Calculated properties

- Zr₅Co₄Cu [P4/mmm]: PBEsol C33 221.2 GPa, C44 33.91 GPa, isotropic Poisson ratio (VRH) 0.389, longitudinal sound speed in the polycrystalline material 5.111 km s⁻¹, vt (polycrystal) 2.179 km s⁻¹, ΘD (elastic) 293.0 K